Simulation summary

Task: estimate the DFT-HSE06 result for Fe_Rh in RhPdZnAl in P4mm (1 in 8).
Answer: density of states within about 0.4 eV of the Fermi level 0.189 states/eV per atom